* ZrBr$_2$Cl$_6$ (C2/c, no. 15): r²SCAN+rVV10 Br quadrupolar coupling magnitude 974 MHz, max. NQR freq. (Br) 487 MHz
* Rb$_2$NaUI$_6$ (P2$_1$/c, no. 14): r²SCAN+U Na quadrupolar coupling magnitude 0.345 MHz, max. NQR freq. (Na) 0.197 MHz